| crystal | symmetry | system | theory | remark | result |
|---|---|---|---|---|---|
| ordered Ba0.5Ca0.5Se0.5Te0.5 | No. 10 | ordering with Pm symmetry, 67% of pairs unlike | PET-OMAD-S+D3(BJ) (machine-learned potential) | - | volume 31.8 Å³/atom |
| Pb3ZnS4 | P4/mmm | - | HSE06 | - | calculated band gap 0.79 eV |
| arsenic monoselenide | No. 14 | +2% uniaxial deformation along [010] | rev-vdW-DF2 | - | hole mass (harmonic mean over directions) 0.779 m_e; energy relative to the unstrained cell 0.552 meV/atom; uniaxial stress, positive in tension 0.344 GPa |
| Zn3WN4 | I-42m | - | PBEsol | - | elastic constant C33 216.5 GPa; elastic constant C44 80.37 GPa; Poisson's ratio (Hill average) 0.327; longitudinal speed of sound in a polycrystal 5.719 km/s; transverse speed of sound in a polycrystal 2.900 km/s; elastic Debye temperature 422.0 K |
| In4NPBi2 | P3m1 | at 4 GPa | WC | doubtful | density of states within about 0.2 eV of the Fermi level 0.411 states/eV per atom |
| ordered Mg0.5Zn0.25Cd0.25Se0.25Te0.75 | No. 6 | - | MACE-MPA-0 (machine-learned potential) | - | formation energy -0.75 eV/atom |
| Nb4PbGaC2 | P-6m2 | - | PET-MAD-S 1.6 (machine-learned potential) | - | lowest optical phonon at the zone centre (negative if imaginary) 54.37 cm⁻¹ |
| Sr2CoZnO2Se2 | No. 156 | - | MACE-MPA-0 (machine-learned potential) | - | volume 20.8 Å³/atom |
| Ag2AlSbSe4 | Cmme | - | r²SCAN | - | volume 22.1 Å³/atom |
| C2H6Se6 | No. 14 | - | HSE06+D3(BJ) | - | calculated band gap 1.03 eV |
| C18H14N2S4 | No. 14 | (100) in-plane biaxial strain of +1%, no out-of-plane cell relaxation | r²SCAN+D4 | doubtful | hole mass (harmonic mean over directions) 5.444 m_e |
| Hf3TaAu8 | Immm | - | SevenNet-0 (machine-learned potential) | - | shear modulus (Hill average) 22.65 GPa; Young's modulus (Hill average) 65.07 GPa; Poisson's ratio (Hill average) 0.437; longitudinal speed of sound in a polycrystal 3.429 km/s; transverse speed of sound in a polycrystal 1.151 km/s; elastic Debye temperature 147.2 K |
| Sc2SeTe2 | No. 160 | (0001) plane strained biaxially by +2.4% | r²SCAN+rVV10 | - | volume 28.9 Å³/atom |
| Co2Pt7 | P-31m | - | LDA+SOC | - | density of states within about 0.2 eV of the Fermi level 1.246 states/eV per atom; largest spin moment on one atom 1.886 μB; largest orbital moment on one atom, in size 0.102 μB |
| Ba3GaAlSn2 | Imm2 | - | PET-MAD-S 1.6 (machine-learned potential) | - | volume 35.5 Å³/atom |
| Ba4O3 | R-3m | at 4 GPa | r²SCAN | - | volume 24.2 Å³/atom |